GeSi11 (Pmm2) / optB88-vdW (remark: doubtful) / electron band mass 0.27 m₀
silver plumbite (C2/c) / DFT (r2SCAN) / electron band mass 0.53 m₀
SrCaNCl (R3m) / DFT-PBE / electron band mass 0.60 m₀
SrHfO3 (R3m) / LDA (VWN) / electron band mass 0.48 m₀
lead magnesium sulfide PbMgS2 (P3m1) / r2SCAN+rVV10 / electron band mass 0.51 m₀
cubic SZO (Pm-3m), (111) biaxial strain, ε = +2% / DFT-PBE / electron band mass 0.51 m₀
NaAgB2Se4 (I422) / PBE+D3(BJ) / electron band mass 0.16 m₀
lead calcium hafnium oxide PbCaHf2O6 (I-42m) / WC (remark: doubtful) / electron band mass 0.43 m₀
tetragonal PTO (P4mm), +2% (001) biaxial strain, out-of-plane dimension fixed / DFT-PBEsol (remark: doubtful) / electron band mass 0.84 m₀
monoclinic hafnia, +1.5% uniaxial deformation along [010] / vdW-DF-cx / electron band mass 1.24 m₀
silver scandium platinum oxide AgScPt3O8 (R3m) / DFT-PBEsol / electron band mass 1.34 m₀
yttrium indium nitride YInN2 (R-3m) / LAK / electron band mass 0.20 m₀
barium tin titanium oxide Ba2SnTiO6 (P4/mmm), (110) biaxial strain, ε = -0.5% / DFT-PBEsol (remark: doubtful) / electron band mass 0.65 m₀
scandium aluminum niobium oxide ScAlNb2O8 (C222) / DFT (r2SCAN) (remark: doubtful) / electron band mass 0.53 m₀
gallium aluminum arsenide GaAl2As3 (Imm2), -3.6% strain along the [100] axis, no transverse cell relaxation / DFT (LDA) (remark: doubtful) / electron band mass 0.31 m₀
In2Ge2O5 (P-3m1) / r2SCAN+rVV10 / electron band mass 0.20 m₀
ordered Hf0.75Ti0.25O2 (P4/mmm) / DFT-PBE (remark: doubtful) / electron band mass 2.11 m₀
β-silicon nitride, +1.5% uniaxial deformation along [0001] / GFN1-xTB (tight binding) / electron band mass 1.34 m₀; vs observed: Si3N4 (amorphous): electron mass 0.5 m_e (film, approximate value)
ordered Sc0.5In0.5N (P4/mmm), +0.75% uniaxial deformation along [001] / WC / electron band mass 0.11 m₀
CsRbPtI6 (F-43m), -2.4% biaxial strain in the (111) plane, other dimensions held / AM05 (remark: doubtful: the gap is so narrow that the bands may be inverted) / electron band mass 0.33 m₀
ZnCd2WN4 (Pc), +1.5% biaxial strain in the (001) plane, other dimensions held / DFT-PBE / electron band mass 0.76 m₀
strontium lead titanium oxide SrPbTi2O6 (P4/mmm), -1% uniaxial deformation along [001] / WC (remark: doubtful) / electron band mass 0.61 m₀
CSiO4 (I41md), +2.4% uniaxial deformation along [110] / DFT (r2SCAN) / electron band mass 0.48 m₀
AsAlO3 (R3m), at 4.5 GPa / DFT (r2SCAN) / electron band mass 0.68 m₀
rubidium cesium scandium fluoride Rb2CsScF6 (I4/m), (110) biaxial strain, ε = +2.4% / DFT-PBEsol / electron band mass 0.51 m₀
yttrium scandium indium nitride YSc2InN4 (I-4m2) / r2SCAN+D3(BJ) / electron band mass 0.34 m₀
silver(I) carbonate (P-1), constrained to the Na2CO3 lattice / DFT (r2SCAN) / electron band mass 0.53 m₀
ordered MgS0.5Se0.375Te0.125 (P3m1), (0001) biaxial strain, ε = +2.25% / DFT-PBE / electron band mass 0.23 m₀
Ga2AlPAs2 (Imm2) / PBE+D4 / electron band mass 0.09 m₀
silicon carbide (P-6m2), (0001) biaxial strain, ε = +2.4% / DFT (LDA) / electron band mass 0.31 m₀; vs observed: unstrained SiC (phase not stated): electron mass 0.6 m_e (mean value)
rock salt rubidium bromide (Fm-3m), (110) biaxial strain, ε = -1.5% / DFT (LDA) / electron band mass 0.33 m₀
HfZrTi2O8 (P422) / DFT-PBEsol / electron band mass 3.01 m₀